[HISS] m-zirconium dioxide, substitutional As on the O site, on the O site with 3 Zr neighbours at a mean 2.09 Å, net spin 1 μB at charge +6 and 0 μB at charge +5, in a metastable form at charge +6 (remark: it has rearranged away from the named sites; one charge is never the lowest (negative U); an unsure charge correction; the host also self-traps holes; such values missed their lab check): Franck-Condon photoionization energy for hole release from charge +6 = 1.91 eV
[HISS] an O vacancy with added 2 H near the interface of amorphous HfO2 on amorphous InGa3Zn2O8, 0.7 Å into the amorphous InGa3Zn2O8 from interface 1 (remark: one site in one model; one charge is only metastable; the glass itself may hold the carrier; the passivant doesn't stay bonded at the defect; the same calculation in HSE06 missed its lab check): defect level (+2/0) above E_V of a-InGa3Zn2O8 = 4.33 eV
[LAK on r2SCAN geometries] indium gallium oxide (amorphous, 2 In per 1 Ga), In atom (bonded to 6 O; 3.36 Å from the defect) at an O vacancy (charge +2; the missing O was bonded to 2 In and 1 Ga; nearest metals Ga at 2.6 Å, In at 2.6 Å, In at 2.8 Å, In at 3.2 Å and In at 3.4 Å) (remark: such values missed their lab check, which had only other elements; a learned potential made the glass; includes a lasting rearrangement of the glass): nuclear quadrupole interaction constant C_Q(¹¹⁵In) = -253 MHz
[r²SCAN] zinc-blende GaAs [F-43m], N on As's site next to a vacancy of As, net spin 0 μB at charge +1 and 1 μB at charge 0 (remark: one charge is never the lowest (negative U); this method missed its lab check): ε(+/0) − E_v = 0.54 eV, E_c − ε(+/0) = 0.42 eV
[B2GP-PLYP-D3(BJ)//ωB97X-D3(BJ)] gas-phase dissociative ionization e⁻ + Mg(EtCp)F → MgF⁺ + EtCp + 2 e⁻ (remark: not checked against measurements): 0 K thermochemical limit for the reaction = 11.36 eV
[r²SCAN] Mo3Si [Pm-3n], Ta migration by the vacancy mechanism, on Mo's site, paired with a vacancy of Mo, rich limits set by the pure elements or spontaneous vacancies, ignoring other compounds (remark: this method missed its lab check; an upper bound; diffusion in real samples may be far faster): Mo-rich activation energy for diffusion via equilibrium vacancies = 5.53 eV, Si-rich activation energy for diffusion via equilibrium vacancies = 5.09 eV
[HSE06 ΔSCF on r2SCAN+rVV10 geometries] amorphous HfO2 with a surface fluorine density of 6.7 nm⁻², Si atom (bonded to 3 H and N; one of 3 alike) of intact adsorbed trisilylamine, coverage 0.84 per nm² (remark: its lab check passed, but had no case like this; one small patch, and a learned potential made the glass; the surface is metastable, as it has a lower form): E_B(Si 2p3/2) (adsorbate-free surface E_vac = 0, calibrated to one experimental line) = 107.48 eV
[HSE06 at r2SCAN's lattice] 4H-SiC [P63mc], Cl on C's site next to P on C's site, 4H polytype, charge 0, Cs symmetry, local vibrational mode: the 2nd highest of 3, in a phonon gap (remark: its lab check passed, but had no case like this): ω_harm = 667 cm⁻¹
[r²SCAN] Ca atom inserted into amorphous Al3O3N, Fermi level at mid-gap (remark: not checked against measurements; a learned potential made the glass): equilibrium charge state = 2 e
[binary-encounter-Bethe (BEB) theory on G0W0 levels//ωB97X-D3(BJ)] gaseous InCl2Br, name: bromodichloroindium (remark: not checked against measurements): k_ion (Maxwellian electrons, k_BT = 2 eV) = 2.9e-16 m³/s, k_ion (Maxwellian electrons, k_BT = 3 eV) = 2.9e-15 m³/s, k_ion (Maxwellian electrons, k_BT = 5 eV) = 2e-14 m³/s, k_ion (Maxwellian electrons, k_BT = 10 eV) = 1.1e-13 m³/s
[ωB97M-V/C-PCM//B3LYP-D4] water-only wet step that hydrolyses the Si-O bond of SiH(CH3)2-OSiH3 (silylated oxide or low-k film cluster model), 3 further explicit waters, in pure water, direct path with no adduct (remark: this method missed its lab check): Gibbs free energy of activation ΔG‡ at 25 °C for the greatest climb from the reactants or any previously reached minimum = 128.1 kJ/mol, log10(k_Eyring/s⁻¹) per bond at 25 °C in pure water = -9.7
[LC-ωPBE-D3(BJ)/SMD//B3LYP-D4] Ge-O bond breaking in the cluster Ge(GeH3)2(OH)-OGeH3, modelling the native oxide of germanium, by HCl in aqueous solution, 3 further explicit waters, etchant at 1 mol/L, its parts already together, associative path (remark: this method missed its lab check; the change with temperature is unreliable): common logarithm of the transition-state theory (TST) rate per bond per second with 1 molar pre-associated etchant at 80 °C = 8.3
[GGA-PBEsol] hydroxylated α-Al2O3(0001) surface with 15.3 bridging OH groups per nm², band of the antisymmetric deformation of CH3 bonded to Al (4 modes per cell) at the reacting site after the step O-SiMe3* + AlMe3 → O-AlMe2* + SiMe4 (earlier: SiMe3(NMe2) binds at O-H and loses NMe2 as HNMe2), 1.4 nm² cell (remark: such values missed their lab check in r2SCAN+rVV10; the product may have lower forms): intensity-weighted band center in the harmonic approximation = 1401 cm⁻¹
[PBEsol on HSE06 geometries] α-quartz silica, interstitial Li next to substitutional Mg on the Si site, charge 0, spin 1/2, about C1 symmetry, nucleus: Si with 4 O at 1.60 to 1.63 Å, 3.73 Å from the atom with the most spin: atomic spin population (Voronoi partitioning) = 0.000 electrons
[r2SCAN+rVV10] HNMe2 adsorbed on fluorinated bixbyite Y2O3(111), with 9.3 F per nm², coverage 0.52 per nm², intact (remark: one of several forms of this termination): net Bader charge of the adsorbate = 0.07 e, vacuum energy level shift on adsorption = -0.42 eV
[r²SCAN] Si vacancy with added 3 H near the interface of Si4O5N2 on Si(001), 3.4 Å into the Si from interface 1 (remark: one site in one model; this method missed its lab check): d(Si-H), q = 0 = 1.479 Å, harmonic Si-H stretch wavenumber, charge state 0 = 2239 cm⁻¹, anharmonic silicon-hydrogen stretching wavenumber, charge 0 = 2164 cm⁻¹, harmonic Si-D stretch wavenumber at charge state 0 = 1611 cm⁻¹, anharmonic fundamental Si–²H stretch wavenumber, charge state 0 = 1572 cm⁻¹